compound, system, functional, remark, result
clean Si(001)-2x1, "reaction InCl3(g) → InCl2* + Cl* (dissociative adsorption; the two halves go to neighbouring atoms of two dimers in one row) at whichever two nearby dimer atoms give the lowest path (bare Si and bare Si), 2.36 nm² cell", HSE06-D3(BJ)//r2SCAN+rVV10, "r2SCAN+rVV10 missed its lab check on barriers; a barrierless path may exist; a higher saddle may lie on the way; a lower path may exist; a spin crossing wasn't calculated; a state with two lone dangling bonds may have a lower, spin-polarized form; other bonds change too; the path was followed in a higher electronic state; the saddle covers only a later part of the step; the saddle may be that of another motion", ΔE‡ (from the start of the path) 0.00 eV; saddle-point energy relative to the separated reactants -3.16 eV; activation energy of the reverse reaction 0.63 eV
bare (110) face of molybdenum, "reaction Hf(OiPr)4 → Hf(OiPr)3* + OiPr* (Hf(OiPr)4 = tetraisopropoxohafnium), 1.54 nm² cell", rev-vdW-DF2//r2SCAN+rVV10, r2SCAN+rVV10 missed its lab check on barriers, activation barrier from the adsorbed state 0.46 eV; E_TS − E(separated reactants) -2.70 eV
hydrogen-terminated 4H-SiC(0001) surface, "reaction SiH4(g) + H* → SiH3* + H2(g) (exchange with a surface group; the molecule's Si atom gives one of its own H atoms to the leaving group, and takes the surface's) at a surface Si atom, 0.98 nm² cell", r2SCAN+rVV10, not checked against measurements; the saddle covers only part of the step, activation energy from the adsorbed state 2.37 eV; saddle-point energy relative to the separated reactants 2.24 eV; activation energy of the reverse reaction starting from the adsorbed products 0.44 eV; overall energy barrier including desorption (largest rise from any state to a later one) 2.37 eV
amorphous SiO2 with 4.1 OH per nm², "reaction O-H* + TiI4 → O-TiI3* + HI, 1.45 nm² cell", optB88-vdW//r2SCAN+rVV10, r2SCAN+rVV10 missed its lab check on barriers; a lower path may exist; one patch of a glass that a learned potential made; the slab has a lower form, activation barrier from the adsorbed state 0.31 eV; E_TS − E(separated reactants) -0.51 eV
clean 2×1 surface of pseudomorphic Si0.75Ge0.25(001) with the Si in-plane lattice parameter (in-plane strain −1.0%), "reaction As (adatom) + Si (top layer) → As (top layer) + Si (adatom) (an adatom's exchange into the top layer), 2.36 nm² cell", RPBE//r2SCAN+rVV10, not checked against measurements; a bare dimer is flat rather than buckled in some state; one random arrangement of the alloy, activation energy E_a 1.26 eV; activation energy of the reverse reaction 1.20 eV
"Cu native-oxide surrogate, Cu2O(100) with 5.6 bridging OH per square nanometer", "reaction Ru(EtCp)(NC4H4) → Ru(NC4H4)* + EtCp* (Ru(EtCp)(NC4H4) = (ethylcyclopentadienyl)(pyrrolyl)ruthenium), 1.43 nm² cell", HSE06-D3(BJ)//r2SCAN+rVV10, r2SCAN+rVV10 missed its lab check on barriers, activation barrier from the adsorbed state 3.83 eV; E_TS − E(separated reactants) 2.55 eV
bare (0001) face of ruthenium, "reaction EtI → I* + C2H5* (EtI = iodoethane), 1.01 nm² cell", RPBE//r2SCAN+rVV10, r2SCAN+rVV10 missed its lab check on barriers, activation barrier from the adsorbed state 0.19 eV; E_TS − E(separated reactants) -0.21 eV
(0001) surface of β-Si3N4 with 6.0 NH2 nm⁻² and 6.0 NH nm⁻², "etch step (*N)2(*NH)SiF + H2O(g) + H2O(g) → (*N)2SiF(OH)···*NH2 + H2O(g) (H2O adding across the Si-N back bond (to *NH), with a second H2O as the proton's relay), 1.50 nm² cell", ωB97M-V//r2SCAN+rVV10, r2SCAN+rVV10 missed its lab check on barriers; a lower path may exist, "activation energy from the adsorbed state 1.77 eV; transition-state energy vs. reactants at infinite separation 0.87 eV; E_a,rev (from the adsorbed products) 0.60 eV"
glassy HfO2, "reaction Hf-O + H2O → Hf-OH + H-O of one molecule with one Hf-O bond, at the bond with the lowest transition state found", r2SCAN+rVV10, "barely checked against measurements; a learned potential made the glass; probably about 0.2 eV too low, to judge by coupled cluster on molecules; the search is unsure in glasses with a metal; the molecule may have easier ways to react; the attacked bond doesn't fully break", activation energy relative to the molecule's lowest-energy state next to the bond 0.21 eV
otherwise clean Si(001)-2×1, "reaction SiH2* → SiH* + H* (decomposition of an adsorbed fragment; the group's H moves to a surface Si atom that is bonded to its site) bridging neighbouring atoms of two dimers in one row (Ge and Ge), 2.36 nm² cell", RPBE//r2SCAN+rVV10, "r2SCAN+rVV10 missed its lab check on barriers; a state with two lone dangling bonds may have a lower, spin-polarized form", activation energy E_a 0.79 eV; activation energy of the reverse reaction 0.82 eV
"hydroxylated (0001) surface of wurtzite-type ZnO, bearing 5.6 bridging OH groups per square nanometre", "reaction O-H* + SiH3(NiPr2) → O-SiH3* + HNiPr2 (first ligand exchange), 1.08 nm² cell", rev-vdW-DF2//r2SCAN+rVV10, r2SCAN+rVV10 missed its lab check on barriers; a barrierless path may exist; other bonds change too; the polar slab has an unscreened field, activation energy from the adsorbed state 0.15 eV; overall energy barrier including desorption (largest rise from any state to a later one) 1.05 eV
Cl-covered Ti(0001) (5.1 Cl atoms per nm² on the terrace), "etch step *TiCl2 + *Cl → TiCl3(g) (the Ti is an adatom, and takes Cl from the terrace), 1.19 nm² cell", rev-vdW-DF2//r2SCAN+rVV10, not checked against measurements; a higher saddle may lie on the way; its electronic state is in doubt; r2SCAN+rVV10's magnetism here may be an artefact, energy barrier 0.28 eV
"amorphous SiOC (9 at.% C, no H, modeled as Si42C10O64)", "reaction Si-C + H2O → Si-OH + H-C of one molecule with one Si-C bond, at one 1.98 Å bond picked for a low product, with the attacked Si bonded to 3 O and 1 C, and the leaving C to 4 Si at angles of 108°, 108° and 120° to the bond", r2SCAN+rVV10, "barely checked against measurements; the glass is a bond-switching model; other bonds change too; probably about 0.2 eV too low, to judge by coupled cluster on molecules; the highest of 3 saddles; includes the molecule's move from another atom, where it may react more easily; a higher saddle may lie on the way", activation energy relative to the molecule's lowest-energy state next to the bond 1.30 eV
clean Si(001)-2x1, "reaction SiH2Cl2(g) → SiHCl2* + H* (dissociative adsorption; SiHCl2 goes to the P atom and H to the Si atom) at the two atoms of one dimer (bare Si and bare P), 2.36 nm² cell", HSE06-D3(BJ)//r2SCAN+rVV10, r2SCAN+rVV10 missed its lab check on barriers; a lower path may exist; its electronic state is in doubt, activation energy from the adsorbed state 0.63 eV; saddle-point energy relative to the separated reactants 0.00 eV; activation energy of the reverse reaction 1.71 eV; effective energy barrier (largest climb from any state to any later state on the path) 0.63 eV
clean TiN(100) surface, "reaction EtOH → C2H5O* + H* (by C-H scission, with the H going to the surface's N; EtOH = ethanol), 1.16 nm² cell", rev-vdW-DF2//r2SCAN+rVV10, r2SCAN+rVV10 missed its lab check on barriers, activation barrier from the adsorbed state 1.26 eV; E_TS − E(separated reactants) 0.48 eV
amorphous InGaZnO4 with 6.9×10¹⁴ OH/cm², "reaction O-H* + O-MoF5* → (O)2MoF4* + HF (later ligand exchange; following O-H* + MoF6 → O-MoF5* + HF; the grafted Mo is bonded to one O and one OH of the surface), 1.16 nm² cell", r2SCAN+rVV10, this method missed its lab check on barriers; one patch of a glass that a learned potential made, activation energy E_a 0.98 eV; activation energy of the reverse reaction starting from the adsorbed products 0.35 eV; overall energy barrier including desorption (largest rise from any state to a later one) 1.07 eV
"Rh(111) surface, no adsorbates or surface termination groups", "reaction OH* → O* + H* (ligand's decomposition on a metal; following H2O → OH* + H), 0.99 nm² cell", RPBE//r2SCAN+rVV10, its electronic state is in doubt; r2SCAN+rVV10's magnetism here may be an artefact, activation energy E_a 1.02 eV; activation energy of the reverse reaction 1.22 eV
bare (110) face of tungsten, "reaction Hf(MeCp)2Me(OMe) → C14H19HfO* + H* (by C-H scission; Hf(MeCp)2Me(OMe) = methoxo(methyl)bis(methylcyclopentadienyl)hafnium), 1.13 nm² cell", rev-vdW-DF2//r2SCAN+rVV10, r2SCAN+rVV10 missed its lab check on barriers; crowded by its periodic images; the adsorbed molecule has a nearly broken bond, activation barrier from the adsorbed state 0.17 eV
hydroxylated m-ZrO2(-111) slab carrying 4.5 bridging OH per nm², "reaction MoOCl4 → MoOCl3* + Cl*, 1.33 nm² cell", rev-vdW-DF2//r2SCAN+rVV10, r2SCAN+rVV10 missed its lab check on barriers; includes a rearrangement of the surface, activation barrier from the adsorbed state 0.77 eV
clean rutile TiO2(110) surface, "ligand transfer O* + Hacac → O-H* + acac*, which hands acac to a top Ti atom (originally bonded to 5 O), 1.15 nm² cell", r2SCAN+rVV10, not checked against measurements; sensitive to the slab's thickness, activation energy from the adsorbed state 0.38 eV; transition-state energy vs. reactants at infinite separation -1.31 eV; activation energy of the reverse reaction 0.96 eV; overall activation barrier (maximum energy increase from any state to a subsequent one) 0.38 eV
bare (111) face of copper, "reaction Et2S → C4H9S* + H* (by C-H scission; Et2S = diethyl sulfide), 0.88 nm² cell", rev-vdW-DF2//r2SCAN+rVV10, r2SCAN+rVV10 missed its lab check on barriers, activation barrier from the adsorbed state 1.44 eV; E_TS − E(separated reactants) 0.48 eV
Re(0001) with 1.0 Br per nm² on its terrace, "etch step *Re + *Br → ReBr(g) (the Re is an adatom, and takes Br from the terrace), 1.05 nm² cell", rev-vdW-DF2//r2SCAN+rVV10, not checked against measurements, energy barrier 0.49 eV; reverse reaction barrier with an intermediate as the initial state 0.15 eV
amorphous Al2O3 with 7.2 OH per 100 Å² of surface, "reaction C4H12NOSi* + H2O → C4H13NOSi + OH* at a full inhibitor layer of bis(dimethylamino)dimethylsilane (bound by SiMe2(NMe2)2 + H* → SiC4H12N* + C2H7N; 1.8 per nm²), 1.11 nm² cell", optB88-vdW//r2SCAN+rVV10, r2SCAN+rVV10 missed its lab check on layers' densities and losses; one patch of a glass that a learned potential made; the slab has a lower form, "activation barrier from the adsorbed state 1.18 eV; E_TS − E(separated reactants) 0.41 eV; reaction energy to the adsorbed products, relative to the separated reactants 0.39 eV; energy of the separated products relative to the separated reactants 1.17 eV; energy cost of desorbing the volatile by-product 0.78 eV"
amorphous WO3 with 4.1 × 10¹⁴ OH/cm² (model of W native oxide), "reaction O-H* + MoO2Br2 → O-MoO2Br* + HBr, 1.46 nm² cell", HSE06-D3(BJ)//r2SCAN+rVV10, r2SCAN+rVV10 missed its lab check on barriers; one patch of a glass that a learned potential made, activation barrier from the adsorbed state 0.57 eV; E_TS − E(separated reactants) -0.16 eV
"H-passivated Ge(100)-(2×1), each dimer atom bonded to one H", "reaction Ge-H* + Hf(NMe2)4 → Ge-Hf(NMe2)3* + HNMe2 (ligand exchange on a hydrogen-ended surface), 1.28 nm² cell", rev-vdW-DF2//r2SCAN+rVV10, not checked against measurements, activation energy from the adsorbed state 0.22 eV; saddle-point energy relative to the separated reactants -0.39 eV; activation energy of the reverse reaction starting from the adsorbed products 0.41 eV; overall energy barrier including desorption (largest rise from any state to a later one) 0.34 eV
clean Ge(001)-2x1, "reaction Ga (adatom) + Ge (top layer) → Ga (top layer) + Ge (adatom) (an adatom's exchange into the top layer), 2.56 nm² cell", RPBE//r2SCAN+rVV10, not checked against measurements, activation energy E_a 0.73 eV; activation energy of the reverse reaction 0.37 eV
hydrogenated amorphous silicon carbonitride (SiCN:H) with 39% H (modelled as Si36N22C28H54), "reaction Si-C + H2 → Si-H + H-C of one molecule with one Si-C bond, at the bond with the lowest transition state found", rev-vdW-DF2 on r2SCAN+rVV10 geometries, "barely checked against measurements; the glass is a bond-switching model; probably about 0.2 eV too low, to judge by coupled cluster on molecules", activation energy relative to the molecule's lowest-energy state next to the bond 1.95 eV
Si(001)-(2×1) with all other surface sites capped by H, "reaction SiH2Cl2(g) → SiH2Cl* + Cl* (dissociative adsorption; SiH2Cl goes to the As atom and Cl to the Si atom) at the two atoms of one dimer (bare Si and bare As), 2.36 nm² cell", HSE06-D3(BJ)//r2SCAN+rVV10, r2SCAN+rVV10 missed its lab check on barriers; a barrierless path may exist; a lower path may exist, activation energy from the adsorbed state 0.60 eV; saddle-point energy relative to the separated reactants 0.13 eV; effective energy barrier (largest climb from any state to any later state on the path) 0.60 eV
bare NiAl(110), "reaction RuCp2 → Ru(C5H5)* + C5H5* (RuCp2 = bis(cyclopentadienyl)ruthenium), 0.92 nm² cell", rev-vdW-DF2//r2SCAN+rVV10, r2SCAN+rVV10 missed its lab check on barriers; a higher saddle may lie on the way; a lower path may exist; other bonds change too; the saddle covers only part of the step, activation barrier from the adsorbed state 1.61 eV; E_TS − E(separated reactants) 1.03 eV
bare C54-TiSi2(001), "reaction SiMe2(NMe2)2 → C6H17N2Si* + H* (by C-H scission; SiMe2(NMe2)2 = bis(dimethylamino)dimethylsilane), 1.57 nm² cell", r2SCAN+rVV10, this method missed its lab check on barriers; the slab has a lower form, activation barrier from the adsorbed state 0.91 eV; E_TS − E(separated reactants) -0.37 eV
amorphous Ta2O5 with 4.7 OH per 100 Å² of surface, "reaction O-H* + MoF6 → O-MoF5* + HF, 1.27 nm² cell", ωB97M-V//r2SCAN+rVV10, "r2SCAN+rVV10 missed its lab check on barriers; a lower path may exist; a proton moves first, over the path's highest saddle; includes a surface proton's move; one patch of a glass that a learned potential made; other bonds change too; the slab has a lower form", activation barrier from the adsorbed state 0.06 eV
"AlN(10-10), with one NH2 on each top Al and one H on each top N", "reaction N-H* + N-AlMe2* → (N)2AlMe* + CH4 (later ligand exchange; following N-H* + AlMe3 → N-AlMe2* + CH4; the grafted Al is bonded to one N and one NH2 of the surface), 0.93 nm² cell", rev-vdW-DF2//r2SCAN+rVV10, r2SCAN+rVV10 missed its lab check on barriers; a higher saddle may lie on the way; a lower path may exist, activation energy E_a 1.49 eV; activation energy of the reverse reaction starting from the adsorbed products 1.06 eV